DFT results

bare (0001) β-Si3N4, surface Si atom (bonded to 3 N, and to N of the adsorbate; 0.3 Å below the adsorbate-free surface's top heavy atom; one of 2 alike) beside intact adsorbed SiMe2(NMe2)2, areal coverage of 0.67 per square nanometer
functional: r2SCAN+rVV10
remark: the surface is metastable, as it has a lower form; at best metastable, as a reacted form is lower
shortest Si–N bond length: 1.63 Å
longest Si-N bond distance: 1.81 Å
length of the Si-N bond to the adsorbed species: 1.92 Å